Calculated properties

[MS1] SrMg2InSn (space group I4mm): volume = 28 Å3/atom
[PBEsol] YCuP (yttrium copper phosphide) (space group P6̄m2): volume = 17 Å3/atom